Simulation summary

Q: What does transition-state theory on rev-vdW-DF2//r²SCAN+rVV10 give for tris(tert-butoxy)(hydroxy)silane adsorbed on bare W(110) (1.13 nm² cell) (remark: this method missed its lab check on desorption; crowded by its periodic images; the adsorbed molecule has a nearly broken bond)?
A: The Arrhenius activation energy for molecular desorption (250 °C) is 1.61 eV, the log10(k_des/s⁻¹) for molecular desorption at 150 °C is 1.8, the log10(k_des/s⁻¹) for molecular desorption at 250 °C is 5.5, the log10(k_des/s⁻¹) for molecular desorption at 350 °C is 7.9 and the log10(k_des/s⁻¹) for molecular desorption at 450 °C is 9.7.

Task: estimate the transition-state theory on rev-vdW-DF2//r²SCAN+rVV10 result for bis(acetylacetonato)dicarbonylruthenium adsorbed on methylated a-SiO₂ slab modeling SiOCH, bearing 2.8 Si-CH₃ groups and 1.4 OH groups per nm² (1.45 nm² supercell) (remark: not checked against measurements; one patch of a glass that a learned potential made; the slab may have a lower form).
Answer: Arrhenius activation energy for molecular desorption (250 °C) 0.86 eV, log10(k_des/s⁻¹) for molecular desorption at 150 °C 9.5, log10(k_des/s⁻¹) for molecular desorption at 250 °C 11.5 and log10(k_des/s⁻¹) for molecular desorption at 350 °C 12.8

Task: estimate the transition-state theory on rev-vdW-DF2//r²SCAN+rVV10 result for tricarbonyl(trimethylenemethane)ruthenium adsorbed on a full inhibitor layer of N,N-dimethylaniline (bound by PhNMe2 → C8H10N* + ½ H2; 1.9 per nm²), less one molecule per cell, on clean ruthenium (0001) surface (1.57 nm² supercell) (remark: not checked against measurements; with estimated vibrations).
Answer: Arrhenius activation energy for molecular desorption (250 °C) 0.75 eV, log10(k_des/s⁻¹) for molecular desorption at 150 °C 9.2, log10(k_des/s⁻¹) for molecular desorption at 250 °C 10.9 and log10(k_des/s⁻¹) for molecular desorption at 350 °C 12.1

Task: estimate the transition-state theory on r²SCAN+rVV10 result for tetrakis(dimethylamido)hafnium adsorbed on a full inhibitor layer of methoxytrimethylsilane (bound by SiMe3(OMe) + H* → SiC3H9* + CH4O; 2.5 per nm²), less one molecule per cell, on amorphous HfO₂ with 6.7 OH/nm² (1.19 nm² supercell) (remark: not checked against measurements; one patch of a glass that a learned potential made; with estimated vibrations).
Answer: Arrhenius activation energy for molecular desorption (250 °C) 0.89 eV, log10 of the pre-exponential factor for molecular desorption in s⁻¹ at 250 °C 19.1, log10(k_des/s⁻¹) for molecular desorption at 150 °C 8.4, log10(k_des/s⁻¹) for molecular desorption at 250 °C 10.5 and log10(k_des/s⁻¹) for molecular desorption at 350 °C 11.9

Q: What does transition-state theory on optB88-vdW//r²SCAN+rVV10 give for tetrakis(dimethylamido)hafnium adsorbed on a full inhibitor layer of butyltrihydroxysilane (bound by Si(nBu)(OH)3 + NH2* → SiC4H11O3* + NH3; 3.4 per nm²), less one molecule per cell, on a-Si₃N₄ surface bearing 4.3 NH₂ groups and 4.3 NH groups per nm² (1.16 nm² supercell) (remark: not checked against measurements; one patch of a glass that a learned potential made; the reference layer relaxed to a lower form; the slab has a lower form; with estimated vibrations)?
A: The Arrhenius activation energy for molecular desorption (250 °C) is 1.55 eV, the log10(k_des/s⁻¹) for molecular desorption at 150 °C is 0.6, the log10(k_des/s⁻¹) for molecular desorption at 250 °C is 4.1 and the log10(k_des/s⁻¹) for molecular desorption at 350 °C is 6.5.